Computed values

Crystal	Symmetry	Case	Functional	Volume per atom [Å3/atom]
cubic perovskite cesium magnesium fluoride	-	-	DFT (r2SCAN)	14.7
Sc$_2$BC$_2$	I4/mmm, no. 139	-	r2SCAN+rVV10	11.8
intermetallic CeUNi$_2$Al	Cmmm, no. 65	without spin polarization	DFT (r2SCAN)	18.2
La$_2$MnSiN$_4$	I-4, no. 82	-	DFT (r2SCAN)	14.0